PBEsol on r2SCAN+rVV10 geometries run on wurtzite Zn₀.₆₇Mg₀.₃₃O(0001) capacitor with N-terminated WN(0001) electrodes under short-circuit boundary conditions, thickness 8 cation layers, zigzag-chain ordering of the minority cation, WN in the NiAs structure strained to the film's in-plane lattice, single domain, abrupt interfaces (remark: the same calculation in HSE06 missed its lab check; an electrode reconstructed; carriers spilled into the film in r2SCAN+rVV10, so barriers and fields reflect a pinned band edge, not the interface) finished: Φn (P pointing away from the interface) = 1.73 eV, electron barrier height for polarization directed toward the interface = 1.21 eV, depth of the valence-band maximum below the electrode Fermi level (P away from the interface) = -0.09 eV, hole SBH at the interface on the head side of the polarization vector = 0.43 eV
r2SCAN+rVV10 run on orthorhombic (Pca2_1) Hf₀.₅Zr₀.₅O₂(001) ferroelectric capacitor with Cu(110) electrodes at zero bias, 8-cation-plane slab with ordered cations, fcc Cu epitaxially strained to the slab, atomically abrupt contacts, no domain walls, zero of polarization at cubic fluorite (remark: the same calculation in HSE06 missed its lab check) finished: electron barrier height for polarization directed toward the interface = 2.26 eV
HSE06 band edges on the r2SCAN+rVV10 line-up run on orthorhombic (Pca2_1) Hf₀.₅Zr₀.₅O₂(001) ferroelectric capacitor with Mo(110) electrodes at zero bias, 8 cation planes thick, ordered alloy, bcc Mo strained to fit the film, abrupt single-domain model, polarization counted from cubic fluorite, with Mo in place of all the outermost cations and 1 O added for each outermost cation at its top interface, polarized away from the top interface (remark: this method missed its lab check; sensitive to spin; the film became distorted at an interface) finished: Φn (P pointing away from the interface) = 3.15 eV, electron barrier height for polarization directed toward the interface = 1.84 eV, depth of the valence-band maximum below the electrode Fermi level (P away from the interface) = 2.63 eV, hole SBH at the interface on the head side of the polarization vector = 3.94 eV
TASK on r2SCAN+rVV10 geometries run on wurtzite AlN(0001) film sandwiched between Ti-terminated TiN(111) electrodes under short-circuit conditions, 8 cation planes thick, rock-salt TiN strained to fit the film, abrupt single-domain model, with 1 N added for each outermost cation at its top interface, polarized toward the top interface (remark: the same calculation in HSE06 missed its lab check) finished: Φn (P pointing away from the interface) = 2.83 eV, electron barrier height for polarization directed toward the interface = 3.86 eV, depth of the valence-band maximum below the electrode Fermi level (P away from the interface) = 3.20 eV, hole SBH at the interface on the head side of the polarization vector = 2.17 eV
PBEsol with a finer k-mesh on r2SCAN+rVV10 geometries run on short-circuited capacitor of tetragonal P4mm BaTiO₃(001) with VN(001) electrodes, 16 cation planes thick, ending in TiO2 below and BaO above, rock-salt VN strained to fit the film, abrupt single-domain model, polarized away from the top interface (remark: the same calculation in HSE06 missed its lab check; carriers spilled into the film in r2SCAN+rVV10, so barriers and fields reflect a pinned band edge, not the interface) finished: Φn (P pointing away from the interface) = -0.41 eV, electron barrier height for polarization directed toward the interface = -0.04 eV, depth of the valence-band maximum below the electrode Fermi level (P away from the interface) = 2.24 eV, hole SBH at the interface on the head side of the polarization vector = 1.87 eV
r2SCAN+rVV10 run on (0001)-oriented WZ GaN between two shorted SrNbO₃(001) electrodes terminated by SrO planes, 8 cation monolayers, cubic SrNbO₃ perovskite epitaxially strained to the film, atomically sharp interfaces, single domain (remark: the same calculation in HSE06 missed its lab check; an electrode reconstructed; carriers spilled into the film in r2SCAN+rVV10, so barriers and fields reflect a pinned band edge, not the interface; in GaN, electron barriers came out too high and hole barriers too low) finished: Φn (P pointing away from the interface) = 2.24 eV, electron barrier height for polarization directed toward the interface = -0.54 eV, depth of the valence-band maximum below the electrode Fermi level (P away from the interface) = 0.07 eV, hole SBH at the interface on the head side of the polarization vector = 2.85 eV
PBEsol with a finer k-mesh on r2SCAN+rVV10 geometries run on polar Pca2_1 Hf₀.₅Zr₀.₅O₂(001) slab between the Ta faces of two TaN(111) electrodes shorted together, 8 cation planes thick, ordered alloy, rock-salt TaN strained to fit the film, abrupt single-domain model, polarization counted from cubic fluorite, with 1 O removed for each outermost cation at its top interface, polarized away from the top interface (remark: the same calculation in HSE06 missed its lab check) finished: Φn (P pointing away from the interface) = 1.26 eV, electron barrier height for polarization directed toward the interface = 1.59 eV, depth of the valence-band maximum below the electrode Fermi level (P away from the interface) = 2.79 eV, hole SBH at the interface on the head side of the polarization vector = 2.47 eV
HSE06 band edges on the r2SCAN+rVV10 line-up run on wurtzite Al₀.₇₅Y₀.₂₅N(0001) sandwiched between short-circuited Zr(0001) electrodes, thickness: 8 cation planes, alloy ordering: zigzag chains of the minority cation, electrodes: hcp Zr strained to the film, domain state: single (remark: this method missed its lab check; an interface reacted; a band edge is near the Fermi level in r2SCAN+rVV10, so carriers may spill into the film) finished: Φn (P pointing away from the interface) = 0.31 eV, electron barrier height for polarization directed toward the interface = 1.54 eV, depth of the valence-band maximum below the electrode Fermi level (P away from the interface) = 3.72 eV, hole SBH at the interface on the head side of the polarization vector = 2.48 eV
HSE06 band edges on the r2SCAN+rVV10 line-up run on a shorted capacitor of polar (Pca21) Hf0.5Zr0.5O2 (001) between O-ended RuO2(100) electrodes, 8 cation planes thick, ordered alloy, rutile RuO2 strained to fit the film, abrupt single-domain model, polarization counted from cubic fluorite, with 1/2 O added for each outermost cation at its top interface, polarized away from the top interface (remark: this method missed its lab check; sensitive to spin; the film became distorted at an interface) finished: Φn (P pointing away from the interface) = 4.55 eV, electron barrier height for polarization directed toward the interface = 2.66 eV, depth of the valence-band maximum below the electrode Fermi level (P away from the interface) = 1.23 eV, hole SBH at the interface on the head side of the polarization vector = 3.12 eV
HSE06 band edges on the r2SCAN+rVV10 line-up run on short-circuited metal-insulator-metal stack (metal: Mo(110), insulator: wurtzite Al₀.₆₇Sc₀.₃₃N(0001)), 8 cation planes thick, ordered alloy with zigzag chains of the rarer cation, bcc Mo strained to fit the film, single domain, with Si in place of all the outermost cations at its top interface, polarized toward the top interface (remark: this method missed its lab check) finished: Φn (P pointing away from the interface) = 1.37 eV, electron barrier height for polarization directed toward the interface = 2.39 eV, depth of the valence-band maximum below the electrode Fermi level (P away from the interface) = 2.92 eV, hole SBH at the interface on the head side of the polarization vector = 1.90 eV
r2SCAN+rVV10 run on orthorhombic (Pca2_1) Hf₀.₅Zr₀.₅O₂(001) ferroelectric capacitor with W(110) electrodes at zero bias, 8 cation planes thick, ordered alloy, bcc W strained to fit the film, single domain, polarization counted from cubic fluorite, with Sn in place of all the outermost cations at its top interface, polarized toward the top interface (remark: the same calculation in HSE06 missed its lab check; an interface reacted) finished: Φn (P pointing away from the interface) = 1.82 eV, electron barrier height for polarization directed toward the interface = 2.41 eV, depth of the valence-band maximum below the electrode Fermi level (P away from the interface) = 2.86 eV, hole SBH at the interface on the head side of the polarization vector = 2.27 eV
RPBE on r2SCAN+rVV10 geometries run on t-ZrO₂(100) (space group P42/nmc) between Ta-terminated TaN(111) electrodes in short circuit, 8-cation-layer film on the polar-phase lattice, indexed pseudocubically, 4-fold axis in the plane parallel to the polar phase's long axis, rock-salt TaN coherently strained to the film, sharp interfaces, monodomain (remark: the same calculation in HSE06 missed its lab check; an electrode reconstructed; a band edge may be pinned at the Fermi level) finished: conduction band offset from the electrode Fermi level, mean of both interfaces = 0.39 eV, (Φp,top + Φp,bottom)/2 = 3.75 eV